crystal, case, theory, remark, O 1s XPS binding energy shift vs. the mean over O atoms in the defect-free film [eV]
InGaZnO4 in the amorphous phase, "O atom (of a hydroxyl; neighbours Zn at 1.96 Å (which has 4 O), Zn at 2.14 Å (5 O), Ga at 2.30 Å (6 O); H at 0.983 Å; 0.98 Å from the defect) at interstitial H (charge +1; as a hydroxyl; nearest metals Ga at 2.5 Å, Zn at 2.5 Å, Zn at 2.7 Å, Ga at 2.8 Å and Ga at 3.0 Å)", LAK ΔSCF on r²SCAN geometries, "a learned potential made the glass; includes a lasting rearrangement of the glass; without the cell's charged background, about 0.2 eV higher per unit of positive charge", 0.89